First-principles data

| formula | space group | functional | magnetic moment [μB/atom] |
|---|---|---|---|
| tetragonal W6CoPt | P4/mmm | BLYP | 0.09 |